formula, space group, functional, bulk modulus in the random-phase approximation [GPa]
As2LaNi, P4/nmm, the RPA on the bulk modulus (on r2SCAN's orbitals), 98.1